{"compound": "In3Ga2As4Sb", "space_group": "R3m", "system": "(11-20) face, film 4.2 angstroms in thickness", "method": "MS0", "electron affinity χ [eV]": 3.66}
{"compound": "BeZnS2", "space_group": "Pmn21", "system": "(100) face, film 10.8 angstroms in thickness", "method": "DFT-PBEsol", "electron affinity χ [eV]": 3.35}
{"compound": "Zn3SeTe2", "space_group": "Cc", "system": "(010) face, film 12.6 angstroms in thickness", "method": "r2SCAN+D4", "electron affinity χ [eV]": 3.43}
{"compound": "Sr2GeNAs", "space_group": "P21/m", "system": "(010) face, film 7.9 angstroms in thickness", "method": "DFT-HSE06", "electron affinity χ [eV]": 2.38}
{"compound": "K2NiO2", "space_group": "I4/mmm", "system": "(110) face, film 11.1 angstroms in thickness", "method": "LDA+U", "electron affinity χ [eV]": 2.53}
{"compound": "Mg2CdZnSe4", "space_group": "Cm", "system": "(010) surface, 10.4 Å film", "method": "DFT (LDA)", "electron affinity χ [eV]": 4.11}
{"compound": "Sc2O2ClBr", "space_group": "Pmm2", "system": "free-standing 2D crystal, 2 monolayers", "method": "HSE06+D3", "remark": "doubtful", "electron affinity χ [eV]": 3.43}
{"compound": "BiSb3Te6", "space_group": "P21/m", "system": "(010) face, film 6.4 angstroms in thickness", "method": "DFT-r2SCAN", "electron affinity χ [eV]": 4.25}
{"compound": "LiSb3O4Cl2", "space_group": "Amm2", "system": "(110) face, film 3.7 angstroms in thickness", "method": "DFT-HSE06", "electron affinity χ [eV]": 2.21}
{"compound": "Ge2SeTe", "system": "free-standing 2D crystal, biaxially strained in-plane by +0.75%", "method": "vdW-DF-cx", "remark": "doubtful", "electron affinity χ [eV]": 3.70}
{"compound": "pyrite-type zinc peroxide", "system": "(001) face, film 9.8 angstroms in thickness", "method": "DFT-PBEsol", "electron affinity χ [eV]": 3.40}
{"compound": "Hg3STe2", "space_group": "Imm2", "system": "(010) face, film 13.4 angstroms in thickness", "method": "DFT-r2SCAN", "electron affinity χ [eV]": 4.70}
{"compound": "Sr4CaS5", "space_group": "I4/mmm", "system": "(100) surface, 6.3 Å film", "method": "DFT-HSE06", "electron affinity χ [eV]": 2.15}
{"compound": "γ-tellurium dioxide", "space_group": "P212121", "system": "(100) face, film 6.4 angstroms in thickness", "method": "DFT-r2SCAN", "electron affinity χ [eV]": 3.72}
{"compound": "HfSn2S4Se2", "space_group": "C2/m", "system": "sheet, 1 layer", "method": "optB86b-vdW", "electron affinity χ [eV]": 5.66}
{"compound": "BaZrN2", "space_group": "P4/nmm", "system": "(100) surface, 4.1 Å film", "method": "DFT (LDA)", "electron affinity χ [eV]": 1.68}
{"compound": "ZrS2Br2", "space_group": "P-1", "system": "free-standing 2D crystal, thickness 1 layer", "method": "MGGAC", "electron affinity χ [eV]": 4.73}
{"compound": "CsBiSTe", "space_group": "R3m", "system": "(11-20) face, film 8.7 angstroms in thickness", "method": "DFT-r2SCAN", "electron affinity χ [eV]": 2.26}
{"compound": "Ba2NiF6", "system": "(0001) slab, thickness t ≈ 9 Å (ordered-cell indices), Pb substitution at the outermost Ba sites", "method": "DFT-r2SCAN", "electron affinity χ [eV]": 2.60}
{"compound": "Fr2TaOCl5", "space_group": "I4mm", "system": "(100) face, film 10.6 angstroms in thickness", "method": "DFT-r2SCAN", "electron affinity χ [eV]": 3.98}
{"compound": "Mo2S2SeTe", "space_group": "Cm", "system": "free-standing 2D crystal, thickness 1 layer", "method": "DFT (LDA)", "remark": "doubtful", "electron affinity χ [eV]": 4.33}
{"compound": "La2GaN3", "space_group": "C2/c", "system": "(001) face, film 5.9 angstroms in thickness", "method": "DFT-HSE06", "electron affinity χ [eV]": 1.97}
{"compound": "gallium niobate (GaNbO4)", "space_group": "P2/c", "system": "(001) face, film 9.9 angstroms in thickness", "method": "DFT-PBEsol", "electron affinity χ [eV]": 4.36}
{"compound": "In2MnZr2S6", "space_group": "C2/m", "system": "(010) face, film 5.4 angstroms in thickness", "method": "HISS", "remark": "not the ground state; doubtful", "electron affinity χ [eV]": 4.51}
{"compound": "aluminum monoselenide (AlSe)", "system": "free-standing 2D crystal", "method": "WC", "electron affinity χ [eV]": 3.31}
{"compound": "MgCdO2", "space_group": "Pmmn", "system": "(010) surface, 6.7 Å film", "method": "DFT-r2SCAN", "electron affinity χ [eV]": 3.27}
{"compound": "Cd5S2Se3", "space_group": "Imm2", "system": "(100) face, film 8.5 angstroms in thickness", "method": "DFT-r2SCAN", "electron affinity χ [eV]": 4.20}
{"compound": "Bi3AsSe3", "space_group": "P21/m", "system": "(010) face, film 8.4 angstroms in thickness", "method": "DFT-HSE06", "electron affinity χ [eV]": 4.34}
{"compound": "Pb7S5Se2", "space_group": "P-1", "system": "(010) surface, 8.5 Å film", "method": "DFT-PBEsol", "electron affinity χ [eV]": 3.93}
{"compound": "Ca2LaTaO6", "space_group": "C2/m", "system": "(010) face, film 11.7 angstroms in thickness", "method": "r2SCAN+D3(BJ)-ATM", "electron affinity χ [eV]": 2.18}
{"compound": "In2Al3P5", "space_group": "R3m", "system": "(11-20) face, film 8.0 angstroms in thickness", "method": "DFT-r2SCAN", "electron affinity χ [eV]": 4.05}
{"compound": "Hf3PtS8", "system": "free-standing 2D crystal", "method": "DFT-HSE06", "electron affinity χ [eV]": 4.76}